Q: What does HSE06 give for a C dangling bond (backed by three Si) near the interface of SiO2 on the polar faces of 4H-SiC (0.8 Å into the 4H-SiC from interface 2, the C face, (000-1), of 4H-SiC against SiO2, total charge 0, reaction: C-H + HF → C-F + H2) (remark: one path at one site in one model; not checked against measurements)?
A: The initial-state energy relative to the isolated neutral passivated site and gas-phase HF is -0.06 eV, the TS energy vs. isolated neutral passivated site + HF(g) is 5.17 eV, the energy of the final configuration relative to an isolated uncharged passivated centre and one HF molecule in vacuum is 2.18 eV and the reaction energy from isolated reactants to isolated products is 2.06 eV.

Task: estimate the r2SCAN result for an extra La atom in amorphous MgSiO3 (charge 0, mean over cells' lowest sites) (remark: a learned potential made the glass; charge or spin leaves the guest in some cells).
Answer: Bader charge of La 2.09 e and net spin moment 1 μ_B

Task: estimate the ωB97M-V/SMD//B3LYP-D4 result for the aqueous cleavage of the Si-Ge bond of SiH2-Ge on an edge of a ten-atom cage cut from silicon and capped with H, as on a (100) face, with Si elsewhere (a cluster model of SiGe) by HF (associative attack at 1 molar etchant, with 3 more water molecules included explicitly) (remark: this method missed its lab check; no saddle was found, so a constrained structure stands in for it).
Answer: Gibbs energy at 25 °C of the second transition state, where the silicon–germanium bond breaks, referenced to infinitely separated reactants 94.6 kJ/mol

Q: What does HSE06 ΔSCF on r²SCAN+rVV10 geometries give for a C atom (in C4H13N2OZr; bonded to 3 H and N; one of 4 alike) of the adsorbed product of the step O-Zr(NMe2)3* + H2O → O-Zr(NMe2)2(OH)* + HNMe2 (earlier: Zr(NMe2)4 binds at O-H and loses NMe2 as HNMe2) on hydroxylated m-HfO2(-111) with terminal and bridging OH coverages of 2.3 and 2.3 nm⁻² (adsorbed at a surface density of 0.76 × 10¹⁴ per cm²) (remark: not checked against measurements; the product may have lower forms)?
A: The C 1s CLS relative to gas-phase Zr(NMe2)4 reference (C bonded to 3 H and N, mean over 8 atoms) is -0.58 eV.

Q: What does G0W0@ωB97X-D3(BJ)//ωB97X-D3(BJ) give for gaseous Pd(O2CH)2 (name: bis(formato)palladium) (remark: not checked against measurements)?
A: The ionization energy of occupied level 13, counted from the highest, degenerate levels grouped is 16.7 eV, the ionization energy of occupied level 14, counted from the highest, degenerate levels grouped is 17.3 eV, the ionization energy of occupied level 15, counted from the highest, degenerate levels grouped is 17.8 eV, the ionization energy of occupied level 16, counted from the highest, degenerate levels grouped is 20.8 eV, the ionization energy of occupied level 17, counted from the highest, degenerate levels grouped is 21.1 eV and the ionization energy of occupied level 18, counted from the highest, degenerate levels grouped is 31.0 eV.

Task: estimate the rev-vdW-DF2 result for solid Ni(C8H16N3S2)2 (C8H16N3S2 has SMILES CCN(CC)C([S-])=NC(=S)N(C)C) (molecular solid crystallizing in P21/c, primitive cell containing 2 formula units) (remark: this method missed its lab check on differences between like compounds).
Answer: zero-point energy change on sublimation -7.0 kJ/mol

Q: What does r²SCAN molecular dynamics give for one impact of a neutral 5 eV Cl atom on Si(100)-(2×1), with one Cl on each dimer atom (incident along the normal, on a line that passes 1.91 Å from Si 1.2 Å below the top and 0.14 Å from Si 2.5 Å below the top, slab at 0 K, depths below the host's highest atom, negative above it) (remark: one trajectory, not a mean)?
A: The projectile's kinetic energy 299.7 fs into the simulation is 0.68 eV.

Q: What does BEEF-vdW on rev-vdW-DF2 geometries give for an ordered monolayer of the amine C4H11N (R-NH2 → RNH2*, R = butyl) on clean rutile TiO2(110) (Γ = 2.61 molecules nm⁻², 1/cell) (remark: this kind of calculation missed its lab check; sensitive to the slab's thickness; such changes were mostly too negative)?
A: The ΔWF upon coating (vacuum-level offset, band bending not included) is -1.95 eV.

Task: estimate the rev-vdW-DF2//r²SCAN+rVV10 result for the reaction HF(g) → F(surface) + 1/2 H2(g) on AlN(10-10) slab, initially bare, with F surface coverage of 6.5 atoms per square nanometre (0.93 nm² slab cell) (remark: not checked against measurements; a rebuilt layer, which a real surface needn't reach).
Answer: coverage-averaged reaction energy, 0 → this coverage -1.78 eV

Task: estimate the r²SCAN on HSE06 geometries result for the B_N-B_N complex in hexagonal boron nitride (at the measured lattice, charge +1, spin 1/2, about Cs symmetry, nucleus: N with 3 B at 1.45 Å, 3.56 Å from the atom with the most spin, mean of 2 alike) (remark: in a test radical the isotropic part was over 25% off the all-electron value).
Answer: ¹⁴N isotropic hyperfine coupling constant 3.60 MHz and dipolar hyperfine coupling T of ¹⁴N (A∥ = A_iso + 2T) 1.94 MHz

Task: estimate the rev-vdW-DF2 result for the reaction Ti(N(CH3)2)3Cp(g) + 5/2 SiH2Cl2(g) → TiSi2(s) + CpH(g) + 3 CH3NCH2(g) + 1/2 SiCl2(g) + 3/2 H2(g) + 4 HCl(g) (remark: this method missed its lab check, putting depositions too far uphill).
Answer: electronic energy of reaction 7.75 eV, Gibbs free energy of reaction at 200 °C and 1 bar partial pressure of each gas 2.81 eV, Gibbs free energy of reaction at 300 °C and 1 bar partial pressure of each gas 1.91 eV and Gibbs free energy of reaction at 400 °C and 1 bar partial pressure of each gas 1.00 eV

Task: estimate the TASK on r²SCAN geometries result for Si3Ge:In (P-4m2, [In] = 1.9×10²⁰ cm⁻³, 0.521% of Si sites) (ordered alloy host, neutral dopants in a periodic supercell, site with 2 Si and 2 Ge neighbors, lattice fixed at undoped r2SCAN values, C_2v site, without spin-orbit coupling) (remark: not checked against measurements; another form is close in energy, and other methods may prefer it).
Answer: energy of the conduction-band valley on the Γ→Z line at 0.33 of its length relative to the CB minimum, undoped host 0.254 eV and doping-induced change in the energy of the conduction valley at 0.33 of the way along Γ→Z relative to the CBM 0.002 eV

Q: What does PBEsol on rescaled r²SCAN geometries give for a free-standing 0.85 nm thick (110) film of cubic OsAl (space group Pm-3m) (conduction along [001] at 300 K, 4 atomic planes thick) (remark: not checked against measurements)?
A: The ballistic electrical conductance per unit transverse length is 11.8 G₀/nm, the ballistic conductance normalised to cross-sectional area is 1.08 ×10¹⁵ S/m², the ratio of ballistic conductance per cross-sectional area to that of the bulk is 0.855 and the ratio of electrical conductivity to that of the bulk for a common constant relaxation time is 0.657.

Q: What does DD-r²SCAN give for the Ca_Ga-Zr_Ga complex in monoclinic gallium oxide (lowest formation energy configuration for each q) (remark: the supercell may bias an open shell's anisotropy; not checked against measurements)?
A: The strain derivative of the defect formation energy, dE_f/dε, for biaxial tension in the (001) plane, q = +1, E_F at the VBM is -376 meV/% and the formation energy change per unit tensile strain under [100] uniaxial stress, q = +1, E_F at the valence band maximum is -83 meV/%.

Task: estimate the HSE06 ΔSCF on r²SCAN+rVV10 geometries result for a Cl atom (in Cl3Si; bonded to Si; one of 2 alike) of reacted SiCl4 (split into Cl3Si (on C and Si) and Cl (on Si)) on 4H-SiC (11-20), clean (adsorbed at a surface density of 0.93 × 10¹⁴ per cm²) (remark: its lab check passed, but had no case like this; other products may be lower).
Answer: Cl 2p3/2 binding energy (referenced to the vacuum level of the adsorbate-free surface, calibrated to one measured line) 205.65 eV

Task: estimate the PBEsol ΔSCF on r²SCAN+rVV10 geometries result for a C atom (in C12H9Co2O6; bonded to O and Co, and to 3 Ru of the surface; one of 2 alike) of reacted dicobalt hexacarbonyl tert-butylacetylene (split into C12H9Co2O6 (on O and Ru) and H (on Ru)) on Ru(0001), with a quarter layer of O in hcp hollows (2×2) (coverage 0.57 per nm²) (remark: its lab check passed, but had no case like this; other products may be lower).
Answer: C 1s binding energy (referenced to the Fermi level, calibrated to one measured line) 285.52 eV

Q: What does HSE06 give for oxygen interstitial close to the amorphous SiO2/amorphous InGaZnO4 interface (5.7 Å inside amorphous InGaZnO4 from interface 1, coordinated by 1 In, 1 O and 1 Zn in the +2 charge state and by 2 Ga, 1 In and 1 Zn in the -2 state) (remark: one site in one model; its depth differs with its charge)?
A: The total spin moment in charge state +2 is 0.00 μ_B, the nearest-neighbor distance of the O atom, to O, charge state +2 is 1.412 angstrom and the IAO charge of the O atom, charge state +2 is -0.55 e.

Q: What does HSE06 give for Nb on Zr's site next to interstitial F in monoclinic ZrO2 (space group P21/c) (charge -1, spin 1/2, about C1 symmetry, nucleus: Zr with 7 O at 2.04 to 2.30 Å, 3.8 Å from the atom with the most spin) (remark: not checked against measurements)?
A: The ⁹¹Zr quadrupole coupling constant C_Q is -28.5 MHz and the nuclear quadrupole coupling asymmetry η is 0.28.

Q: What does PBEsol ΔSCF on r²SCAN+rVV10 geometries give for a surface O atom (bonded to H and Si, and to Sn of the adsorbate; donating an H bond to O; level with the adsorbate-free surface's top heavy atom) beside intact adsorbed SnCl2 on α-cristobalite SiO2(101) with 4.9 single silanols per nm² (coverage 0.61 per nm²) (remark: its lab check passed, but had no case like this)?
A: The O 1s binding energy (referenced to the vacuum level of the adsorbate-free surface, calibrated to one measured line) is 539.15 eV and the O 1s CLS relative to the substrate component is 1.21 eV.

Q: What does ωB97M-V/C-PCM//B3LYP-D4 give for Ge–Si bond cleavage in GeH(OH)2-SiH3 (SiGe cluster model) by HF2⁻ and NH4⁺ in aqueous solution (3 more waters included explicitly, 1 mol dm⁻³ etchant with its components already associated, proceeds associatively) (remark: this method missed its lab check)?
A: The Gibbs energy change ΔG for forming the prereaction complex from the separated reactants at 25 °C is 16.1 kJ/mol, the G(first intermediate, adduct) − G(separated reactants) at 25 °C is 28.0 kJ/mol, the Gibbs energy at 25 °C of the second transition state, where the germanium–silicon bond breaks, referenced to infinitely separated reactants is 152.4 kJ/mol, the G_rel of intermediate 2 after bond scission and attachment of a new group to the center (25 °C, reference: separated reactants) is 141.0 kJ/mol, the free energy at 25 °C of the third activated complex (2 hydrogen transfers) with the separated reactants taken as zero is 149.3 kJ/mol and the relative free energy of the product complex (PC) at 25 °C, with the sum of the isolated reactants set to zero is -34.7 kJ/mol.

Q: What does r²SCAN-D4//ωB97X-D3(BJ) give for the gas-phase dissociative ionization e⁻ + BPhCl2 → BPhCl + Cl⁺ + 2 e⁻ (remark: not checked against measurements)?
A: The thermodynamic threshold energy at 0 K is 18.13 eV.

Q: What does rev-vdW-DF2 give for an ordered monolayer of the phosphonic acid C12H24F3O3P (R-PO(OH)2 → RPO3H* + ½ H2, R = 12,12,12-trifluorododecyl) on bare Ir(111) (3.14 molecules per nm², 1 per cell) (remark: this kind of calculation missed its lab check; such tilts were far too large)?
A: The tail tilt angle θ from the surface normal is 54 deg.

Task: estimate the r²SCAN+rVV10 result for single Sn atom on unsupported 1H-phase WS2 monolayer with a pore left by removing one W and its full shell of six S (relaxed adsorbed position, 74 atoms per periodic cell of the sheet).
Answer: HOMO level, with the atom-side vacuum level as zero -5.78 eV and LUMO energy relative to the vacuum level on the atom's side -5.26 eV

Q: What does PBEsol on rescaled r²SCAN geometries give for a free-standing 1.08 nm thick (100) film of cubic PtAl2 (platinum dialuminide) (space group Fm-3m) (conduction along [011] at 300 K, 7 layers of atoms, each face ending in aluminum) (remark: not checked against measurements)?
A: The ballistic conductance per unit width at E − E_F = -0.2 eV is 10.3 G₀/nm, the ballistic conductance per unit width at E − E_F = -0.1 eV is 10.4 G₀/nm, the ballistic conductance per unit width at E − E_F = +0.1 eV is 8.91 G₀/nm and the ballistic conductance per unit width at E − E_F = +0.2 eV is 9.64 G₀/nm.